SiO2/4H-SiC structure with polar interfaces, O atom (bonded to 2 Si at 1.58 to 1.84 Å with an angle of 115°; 1.8 Å from the defect's centre; 3.0 Å into the amorphous SiO2 from the interface at the Si face (0001) of 4H-SiC) at a Si dangling bond (backed by three O) (charge -1; 4.7 Å into the amorphous SiO2 from the interface at the Si face (0001) of 4H-SiC) in a stack; r2SCAN ΔSCF on HSE06 geometries (remark: atoms' shifts narrowly missed their lab check; one small model of the interface); core-level O 1s binding-energy shift (relative to the same atom without the defect): -2.45 eV
Mo/a-Al2O3/Mo junction with (110)-oriented electrodes, O atom (bonded to 3 Al at 1.76 to 1.82 Å; 4.9 Å into the amorphous Al2O3 from the electrode's outer plane) in a stack; PBEsol ΔSCF on r2SCAN geometries (remark: atoms' shifts narrowly missed their lab check; one small model of the interface; the stack has a lower, rebuilt form; the shift's zero is unsure by a few tenths of an eV); core-level O 1s binding-energy shift (relative to the mean line 3 to 5.5 Å from the metal in the amorphous Al2O3): 0.58 eV; initial-state part of the O 1s shift (relative to the mean line 3 to 5.5 Å from the metal in the amorphous Al2O3): 0.09 eV; final-state (screening) part of the O 1s shift (relative to the mean line 3 to 5.5 Å from the metal in the amorphous Al2O3): 0.49 eV
amorphous In-Ga-Zn oxide (In:Ga:Zn = 2:2:1), O atom (neighbours Ga at 1.79 Å (which has 4 O), In at 2.16 Å (5 O), In at 2.21 Å (5 O)), defect-free, quenched sample 5; LAK ΔSCF on r2SCAN geometries (remark: not checked against measurements; a learned potential made the glass); core-level O 1s binding-energy shift (relative to its element's mean in the defect-free film): 0.02 eV
a-Al2O3-coated a-InGa3Zn2O8, O atom (bonded to 2 Ga at 1.85 to 1.89 Å and 1 Zn at 2.07 Å; 1.0 Å into the amorphous InGa3Zn2O8 from the interface) in a stack; r2SCAN ΔSCF on HSE06 geometries (remark: atoms' shifts narrowly missed their lab check; one small model of the interface); core-level O 1s binding-energy shift (relative to the mean line inside the amorphous InGa3Zn2O8): -0.18 eV
TiN(001)/HfO2(010)/TiN(001) heterostructure with HfO2 in the monoclinic phase, O atom (bonded to 3 Hf at 2.02 to 2.09 Å; 2.5 Å from the defect's centre; 4.3 Å into the monoclinic HfO2(010) from the electrode's outer plane) at interstitial O (2.1 Å into the monoclinic HfO2(010) from the electrode's outer plane) in a stack; PBEsol ΔSCF on r2SCAN geometries (remark: atoms' shifts narrowly missed their lab check; one small model of the interface; the stack has a lower, rebuilt form; includes a wider rearrangement of the stack; atoms move off their sites); core-level O 1s binding-energy shift (relative to the same atom without the defect): -0.80 eV; initial-state part of the O 1s shift (relative to the same atom without the defect): -1.12 eV; final-state (screening) part of the O 1s shift (relative to the same atom without the defect): 0.32 eV
hexagonal La2O3 (space group P-3m1), Sb on La's site, charge -2, on the O site with 4 La at 2.37 to 2.45 Å, atom: O with 5 La at 2.37 to 2.88 Å and 2 O at 2.89 to 3.00 Å, 3.0 Å from the defect; r2SCAN ΔSCF (remark: such values missed their lab check); core-level O 1s binding-energy shift (relative to the same site in the perfect crystal): -0.42 eV; core-level O 1s binding-energy shift (relative to the mean over O's sites in the perfect crystal): -0.68 eV; initial-state part of the O 1s shift (relative to the same site in the perfect crystal): -0.49 eV; final-state (screening) part of the O 1s shift (relative to the same site in the perfect crystal): 0.07 eV
amorphous In-Ga-Zn-O (In:Ga:Zn = 2:1:3), O atom (neighbours Zn at 1.94 Å (which has 4 O), Zn at 2.03 Å (4 O), In at 2.10 Å (6 O), Zn at 2.13 Å (4 O)), defect-free, quenched sample 2; HSE06 ΔSCF on r2SCAN geometries (remark: not checked against measurements; a learned potential made the glass); core-level O 1s binding-energy shift (relative to its element's mean in the defect-free film): 0.03 eV
amorphous In-Ga-Zn oxide (In:Ga:Zn = 5:1:3), O atom (neighbours Zn at 1.95 Å (which has 4 O), In at 2.14 Å (6 O), In at 2.17 Å (5 O), In at 2.19 Å (6 O); 2.89 Å from the defect) at an O vacancy holding two H (charge 0; as two H on metals; the missing O was bonded to 2 In and 1 Zn; nearest metals In at 2.1 Å, In at 2.1 Å, Zn at 2.2 Å, In at 3.2 Å and Zn at 3.2 Å); HSE06 ΔSCF on r2SCAN geometries (remark: not checked against measurements; a learned potential made the glass); core-level O 1s binding-energy shift (relative to its element's mean in the defect-free film): -0.09 eV
bare Ir(111) surface, O atom (bonded to H and C, and to Ir of the surface) of intact adsorbed MeOH, coverage 0.98 per nm²; RPBE ΔSCF on r2SCAN+rVV10 geometries (remark: not checked against measurements); core-level O 1s binding-energy shift (relative to O bonded to H and C in gaseous MeOH, after adding the adsorbate-free surface's work function): -0.80 eV
amorphous InGaZnO4 of low density (5.53 g/cm³), O atom (neighbours Ga at 1.87 Å (which has 4 O), In at 2.15 Å (5 O), In at 2.19 Å (5 O); 2.86 Å from the defect) at an O vacancy (charge 0; the missing O was bonded to 3 In; nearest metals In at 1.8 Å, In at 2.3 Å, In at 2.3 Å, Ga at 3.6 Å and Zn at 3.6 Å); HSE06 ΔSCF on r2SCAN geometries (remark: not checked against measurements; a learned potential made the glass); core-level O 1s binding-energy shift (relative to its element's mean in the defect-free film): -0.51 eV
surface-hydroxylated m-HfO2(-111) (2.3 OH_t and 2.3 OH_br per nm²), O atom (bonded to C, and to Hf of the surface) of intact adsorbed acetone, coverage 0.76 per nm²; PBEsol ΔSCF on r2SCAN+rVV10 geometries (remark: not checked against measurements; a bond of the surface opens); core-level O 1s binding-energy shift (relative to O bonded to C in gaseous acetone): -1.78 eV
rhombohedral LaAlO3, hydrogen interstitial, charge -1, atom: O with 2 Al at 1.92 Å and 4 La at 2.45 to 2.95 Å, 2.1 Å from the defect; r2SCAN ΔSCF (remark: such values missed their lab check); core-level O 1s binding-energy shift (relative to the perfect crystal): -0.36 eV; initial-state part of the O 1s shift (relative to the perfect crystal): -0.23 eV; final-state (screening) part of the O 1s shift (relative to the perfect crystal): -0.13 eV